According to SevenNet-0 (machine-learned potential), Mo2W2Ir2PtAg (space group Pm) (2 + 2 superlattice) has an average volume per atom of 15.5 Å3/atom.